Calculated properties

Crystal & Space group & System & Theory & Surface energy [J/m2] \\
\hline
MgPt$_3$Al$_4$ & R$\bar{3}$m & (10$\bar{1}$7) surface & r2SCAN & 1.4 \\
Zr4Mn3Fe3Co2 & Amm2 & (001) surface & r2SCAN & 2.2 \\